Computed values

When the reaction Si-H + H2S → Si-SH + H2 of one molecule with one Si-H bond in a-SiC:H (42 at.% H, Si₄₀C₄₄H₆₀) (scissile bond 1.49 Å, one site picked for a low-lying TS, Si reaction center bound to 1 H and 3 C, departing H bound to 1 Si) is calculated with transition-state theory on r2SCAN+rVV10 (remark: not checked against measurements; the glass is a bond-switching model; no tunnelling or back reaction), the log₁₀(k_0/s⁻¹) at 25 °C, with the zero-point term absorbed into the prefactor k_0 is 13.5, the log10 of the rate constant in s⁻¹ from the pre-reaction complex at 400 °C is 1.8, the common logarithm of the rate per bond in s⁻¹ at sorption equilibrium with 1 bar of gas at 400 °C is -5.8, the log₁₀(k_0/s⁻¹) at 400 °C, with the zero-point term absorbed into the prefactor k_0 is 12.9, the log10 of the rate constant in s⁻¹ from the pre-reaction complex at 900 °C is 6.3 and the common logarithm of the rate per bond in s⁻¹ at sorption equilibrium with 1 bar of gas at 900 °C is -0.8.
When the reaction Si-O + NH3 → Si-NH2 + H-O of one molecule with one Si-O bond in a-SiO₂ after densification (site selected for a low-lying product state, Si–O distance 1.63 Å, first shell of 4 O for the attacked Si and 2 Si for the leaving O, Si–O–Si = 138°) is calculated with transition-state theory on r2SCAN+rVV10 (remark: not checked against measurements; the glass is a bond-switching model; other bonds change too; includes the molecule's move from another atom, where it may react more easily; no tunnelling or back reaction), the log₁₀(k_0/s⁻¹) at 25 °C, with the zero-point term absorbed into the prefactor k_0 is 13.6, the log10 of the rate constant in s⁻¹ from the pre-reaction complex at 400 °C is 7.0, the log₁₀(k_0/s⁻¹) at 400 °C, with the zero-point term absorbed into the prefactor k_0 is 13.2, the log10 of the rate constant in s⁻¹ from the pre-reaction complex at 900 °C is 9.5 and the log₁₀(k_0/s⁻¹) at 900 °C, with the zero-point term absorbed into the prefactor k_0 is 13.1.
When the reaction Si-C + HCl → Si-Cl + H-C of one molecule with one Si-C bond in SiOCN glass (H atomic fraction 11%, model stoichiometry Si₄₀O₄₀N₁₈C₁₀H₁₄) (scission of one typical 2.02 Å bond, first shell of attacked Si: 2 O + 2 C, of departing C: 4 Si, Si–C–Si angles involving this bond 100°, 110° and 122°) is calculated with transition-state theory on r2SCAN+rVV10 (remark: not checked against measurements; the glass is a bond-switching model; other bonds change too; the highest of 2 saddles; no tunnelling or back reaction), the log₁₀(k_0/s⁻¹) at 900 °C, with the zero-point term absorbed into the prefactor k_0 is 12.3.
We ran transition-state theory on r2SCAN+rVV10 on the reaction Ga-O + CH3OH → Ga-OCH3 + H-O of one molecule with one Ga-O bond in InGaZnO₄ glass (single site picked for low TS energy, d(Ga–O) = 1.91 Å, attacked Ga coordination 5 O, leaving O coordination 2 Ga + 1 In, angles to the bond at that O = 104°, 105°) (remark: not checked against measurements; a learned potential made the glass; other bonds change too; includes the molecule's move from another atom, where it may react more easily; rough, as the saddle's unstable mode wasn't resolved; no tunnelling or back reaction) and found that its log₁₀(k_0/s⁻¹) at 25 °C, with the zero-point term absorbed into the prefactor k_0 is 14.0, its log₁₀(k_0/s⁻¹) at 400 °C, with the zero-point term absorbed into the prefactor k_0 is 13.3 and its log₁₀(k_0/s⁻¹) at 900 °C, with the zero-point term absorbed into the prefactor k_0 is 13.1.
When the reaction Si-O + H2S → Si-SH + H-O of one molecule with one Si-O bond in CH₂-bridged OSG (SiCOH) with CH₂ at 25% of the bridging sites (modeled as Si₃₂C₁₆O₄₈H₃₂) (attack on Si bonded to 4 O, cleaving one typical 1.62 Å bond to O that bridges 2 Si at 136°) is calculated with transition-state theory on r2SCAN+rVV10 (remark: not checked against measurements; the glass is a bond-switching model; leaves out any barrier to the bond's final parting; no tunnelling or back reaction), the log₁₀(k_0/s⁻¹) at 25 °C, with the zero-point term absorbed into the prefactor k_0 is 12.2, the log10 of the rate constant in s⁻¹ from the pre-reaction complex at 400 °C is -1.8, the common logarithm of the rate per bond in s⁻¹ at sorption equilibrium with 1 bar of gas at 400 °C is -13.2, the log₁₀(k_0/s⁻¹) at 400 °C, with the zero-point term absorbed into the prefactor k_0 is 12.4, the log10 of the rate constant in s⁻¹ from the pre-reaction complex at 900 °C is 4.3 and the common logarithm of the rate per bond in s⁻¹ at sorption equilibrium with 1 bar of gas at 900 °C is -5.4.
We ran transition-state theory on r2SCAN+rVV10 on the reaction Hf-O + H2 → Hf-H + H-O of one molecule with one Hf-O bond in Hf₂Si₂O₅N₂ glass (at one 1.96 Å bond picked for a low transition state, with the attacked Hf bonded to 4 O and 2 N, and the leaving O to 1 Si and 1 Hf at an angle of 131° to the bond) (remark: not checked against measurements; a learned potential made the glass; the attacked bond doesn't fully break; no tunnelling or back reaction) and found that its log₁₀(k_0/s⁻¹) at 25 °C, with the zero-point term absorbed into the prefactor k_0 is 13.4, its log₁₀(k_0/s⁻¹) at 400 °C, with the zero-point term absorbed into the prefactor k_0 is 12.9 and its log₁₀(k_0/s⁻¹) at 900 °C, with the zero-point term absorbed into the prefactor k_0 is 12.7.
We ran transition-state theory on r2SCAN+rVV10 on the reaction B-N + H2 → B-H + H-N of one molecule with one B-N bond in amorphous sp²-bonded BN (at one 1.51 Å bond picked for a low transition state and for a low product, with the attacked B bonded to 3 N, and the leaving N to 3 B at angles of 105° and 135° to the bond) (remark: not checked against measurements; the glass is a bond-switching model; no tunnelling or back reaction) and found that its log₁₀(k_0/s⁻¹) at 25 °C, with the zero-point term absorbed into the prefactor k_0 is 12.0, its log10 of the rate constant in s⁻¹ from the pre-reaction complex at 400 °C is 5.2, its common logarithm of the rate per bond in s⁻¹ at sorption equilibrium with 1 bar of gas at 400 °C is -1.7, its log₁₀(k_0/s⁻¹) at 400 °C, with the zero-point term absorbed into the prefactor k_0 is 12.1, its log10 of the rate constant in s⁻¹ from the pre-reaction complex at 900 °C is 8.0 and its common logarithm of the rate per bond in s⁻¹ at sorption equilibrium with 1 bar of gas at 900 °C is 1.8.
We ran transition-state theory on r2SCAN+rVV10 on the reaction As-Se + NH3 → As-NH2 + H-Se of one molecule with one As-Se bond in amorphous As2Se3 (at one 2.46 Å bond picked for a low transition state, with the attacked As bonded to 3 Se, and the leaving Se to 2 As at an angle of 91° to the bond) (remark: not checked against measurements; a learned potential made the glass; no tunnelling or back reaction) and found that its log₁₀(k_0/s⁻¹) at 900 °C, with the zero-point term absorbed into the prefactor k_0 is 12.1.
When the reaction Ge-Se + HCl → Ge-Cl + H-Se of one molecule with one Ge-Se bond in GeSe glass (for one 2.41 Å bond between the attacked Ge (bound to 1 Se, 3 Ge) and the leaving Se (bound to 2 Ge, bond angle 113°), selected for a low-energy transition state) is calculated with transition-state theory on r2SCAN+rVV10 (remark: not checked against measurements; a learned potential made the glass; the attacked bond doesn't fully break; no tunnelling or back reaction), the log₁₀(k_0/s⁻¹) at 900 °C, with the zero-point term absorbed into the prefactor k_0 is 12.6.
We ran transition-state theory on r2SCAN+rVV10 on the reaction Si-CH3 + CH3OH → Si-OCH3 + CH4 of one molecule with one Si-CH3 bond in OSG (SiCOH) with one methyl group per Si atom (modeled as Si₂₂C₂₂O₃₃H₆₆) (one bond chosen as representative, 1.84 Å long, coordination 3 O + 1 C at the attacked Si and 3 H + 1 Si at the leaving C, angles to the bond at that C 110°, 111°, 113°) (remark: not checked against measurements; the glass is a bond-switching model; no tunnelling or back reaction) and found that its log₁₀(k_0/s⁻¹) at 25 °C, with the zero-point term absorbed into the prefactor k_0 is 13.6, its log10 of the rate constant in s⁻¹ from the pre-reaction complex at 400 °C is -3.5, its common logarithm of the rate per bond in s⁻¹ at sorption equilibrium with 1 bar of gas at 400 °C is -10.1, its log₁₀(k_0/s⁻¹) at 400 °C, with the zero-point term absorbed into the prefactor k_0 is 12.5, its log10 of the rate constant in s⁻¹ from the pre-reaction complex at 900 °C is 3.0 and its common logarithm of the rate per bond in s⁻¹ at sorption equilibrium with 1 bar of gas at 900 °C is -4.0.
When the reaction Al-O + H2 → Al-H + H-O of one molecule with one Al-O bond in Al₂SiO₅ glass (representative scissile bond of 1.76 Å, attacked Al center 4-fold coordinated by O, departing O 3-fold by Al, angled 114° and 128° from that bond) is calculated with transition-state theory on r2SCAN+rVV10 (remark: not checked against measurements; a learned potential made the glass; rough, as the saddle's unstable mode wasn't resolved; the attacked bond doesn't fully break; a higher saddle may lie on the way; no tunnelling or back reaction), the log₁₀(k_0/s⁻¹) at 25 °C, with the zero-point term absorbed into the prefactor k_0 is 11.3, the log₁₀(k_0/s⁻¹) at 400 °C, with the zero-point term absorbed into the prefactor k_0 is 11.5 and the log₁₀(k_0/s⁻¹) at 900 °C, with the zero-point term absorbed into the prefactor k_0 is 11.5.
When the reaction Al-N + NH3 → Al-NH2 + H-N of one molecule with one Al-N bond in amorphous Al3O3N (at one 1.91 Å bond picked as typical, with the attacked Al bonded to 1 O and 3 N, and the leaving N to 4 Al at angles of 87°, 113° and 114° to the bond) is calculated with transition-state theory on r2SCAN+rVV10 (remark: not checked against measurements; a learned potential made the glass; other bonds change too; includes the molecule's move from another atom, where it may react more easily; the attacked bond doesn't fully break; no tunnelling or back reaction), the log₁₀(k_0/s⁻¹) at 25 °C, with the zero-point term absorbed into the prefactor k_0 is 14.7, the log₁₀(k_0/s⁻¹) at 400 °C, with the zero-point term absorbed into the prefactor k_0 is 13.8 and the log₁₀(k_0/s⁻¹) at 900 °C, with the zero-point term absorbed into the prefactor k_0 is 13.6.